PBEsol predicts that monoclinic Y2GaVO7 (space group Cm, #8) has a theoretical widest band gap in the vicinity of the Fermi level of 2.988 eV and a theoretical E_gap (HOMO-LUMO) of 2.988 eV.
vdW-DF predicts that monoclinic Li2HfO3 (space group C2/m, #12) has a theoretical widest band gap in the vicinity of the Fermi level of 4.013 eV and a theoretical E_gap (HOMO-LUMO) of 4.013 eV.
mBJ gives orthorhombic GeSi3 (space group Cmcm, #63) a theoretical widest band gap in the vicinity of the Fermi level of 1.176 eV and a theoretical E_gap (HOMO-LUMO) of 1.176 eV.
r²SCAN predicts that MgZn2Te3 (space group P3m1) has a theoretical widest band gap in the vicinity of the Fermi level of 1.883 eV and a theoretical E_gap (HOMO-LUMO) of 1.883 eV.